Task: estimate the DFT-PBEsol result for pyrochlore Ti2Lu2O7 (Fd-3m, no. 227).
Answer: bulk modulus K 205 GPa

Q: What does DFT-r2SCAN give for LiZn2GaO4 (I-42m)?
A: The bulk modulus K is 120 GPa.

Q: What does DFT-r2SCAN give for monoclinic TiGe2O6 (C2/c, no. 15)?
A: The bulk modulus K is 95 GPa.

Task: estimate the DFT-r2SCAN result for orthorhombic Nd3ON2 (Immm, no. 71).
Answer: bulk modulus K 148 GPa

Task: estimate the r2SCAN+rVV10 result for orthorhombic Zn2CdSe3 (Cmc21, no. 36).
Answer: bulk modulus K 63 GPa

Q: What does r2SCAN+rVV10 give for chalcopyrite BeGeN2?
A: The bulk modulus K is 212 GPa.

Q: What does DFT-r2SCAN give for tetragonal ZnCaSiH (P4/nmm, no. 129)?
A: The bulk modulus K is 50 GPa.

Q: What does DFT-PBEsol give for orthorhombic Th3YC4 (Cmmm, no. 65)?
A: The bulk modulus K is 141 GPa.

Task: estimate the r2SCAN+rVV10 result for orthorhombic BiRbCsSb (P212121, no. 19).
Answer: bulk modulus K 13 GPa

Q: What does r2SCAN+rVV10 give for Mg2AlAsN4 (I-4)?
A: The bulk modulus K is 163 GPa.

Q: What does r2SCAN+U give for LuV(BO3)2 (R-3)?
A: The bulk modulus K is 180 GPa.

Task: estimate the r2SCAN+rVV10 result for trigonal Sn3GeSe8 (P-3m1, no. 164).
Answer: bulk modulus K 34 GPa

Task: estimate the DFT-r2SCAN result for tetragonal Ga4Sb3As (I-42m, no. 121).
Answer: bulk modulus K 57 GPa

Q: What does DFT-r2SCAN give for monoclinic InCsP (C2/m, no. 12)?
A: The bulk modulus K is 26 GPa.

Task: estimate the r2SCAN+U result for CuBO2 delafossite.
Answer: bulk modulus K 253 GPa

Q: What does r2SCAN+rVV10 give for monoclinic MgTe9 (C2, no. 5)?
A: The bulk modulus K is 26 GPa.

Q: What does r2SCAN+rVV10 give for hexagonal LuTe (P-6m2, no. 187)?
A: The bulk modulus K is 71 GPa.

Task: estimate the r2SCAN+rVV10 result for rhombohedral WO2 (R3m, no. 160).
Answer: bulk modulus K 121 GPa

Task: estimate the DFT-r2SCAN result for CaHfV2O8 (I-4).
Answer: bulk modulus K 162 GPa

Task: estimate the r2SCAN+rVV10 result for Ge2Te3 (R-3m).
Answer: bulk modulus K 34 GPa

Q: What does DFT-PBEsol give for cubic Ru2NbTi (Fm-3m, no. 225)?
A: The bulk modulus K is 245 GPa.

Task: estimate the r2SCAN+rVV10 result for YInSe2 (R-3m).
Answer: bulk modulus K 43 GPa

Task: estimate the DFT-r2SCAN result for orthorhombic NiTbC2 (Amm2, no. 38).
Answer: bulk modulus K 169 GPa

Task: estimate the r2SCAN+rVV10 result for tetragonal HgSr2S3 (I4/mmm, no. 139).
Answer: bulk modulus K 57 GPa

Q: What does r2SCAN+rVV10 give for TiWMoO8 (P21)?
A: The bulk modulus K is 97 GPa.

Task: estimate the r2SCAN+rVV10 result for Cs2MgCdBr6 (Fm-3m).
Answer: bulk modulus K 31 GPa

Task: estimate the DFT-r2SCAN result for tetragonal KCsI2 (P4/mmm, no. 123).
Answer: bulk modulus K 11 GPa

Q: What does r2SCAN+rVV10 give for AlTeI (Pnma)?
A: The bulk modulus K is 12 GPa.

Task: estimate the r2SCAN+rVV10 result for monoclinic GaBe2LiSe4 (Pc, no. 7).
Answer: bulk modulus K 61 GPa

Task: estimate the DFT-PBEsol result for orthorhombic CePbTeO6 (Pna21, no. 33).
Answer: bulk modulus K 83 GPa

Task: estimate the r2SCAN+rVV10 result for K2NaSbSeS3 (P21).
Answer: bulk modulus K 21 GPa

Q: What does r2SCAN+U give for triclinic V3InO8 (P1, no. 1)?
A: The bulk modulus K is 139 GPa.